Within r2SCAN molecular dynamics, the recoil ejection of H2O from the surface of GaN(0001) with 3/4 ML OH and 1/4 ML H2O on the Ga top layer (2.574 eV center-of-mass recoil of H2O along the outward normal, with its O atom 0.52 Å below the highest atom and 1 O-Ga bond to the substrate, cell area 1.05 nm², T = 0 K, one trajectory) (remark: may be off, as the trajectory didn't conserve energy well) is found to have a magnetic moment within the H2O's atomic spheres (at 10.3 fs) of 0.00 μB, a magnetic moment within the H2O's atomic spheres (at 23.8 fs) of 0.00 μB, a magnetic moment within the H2O's atomic spheres (at 38.8 fs) of 0.00 μB, a magnetic moment within the H2O's atomic spheres (at 56.8 fs) of 0.00 μB and a magnetic moment within the H2O's atomic spheres (at 76.3 fs) of 0.00 μB.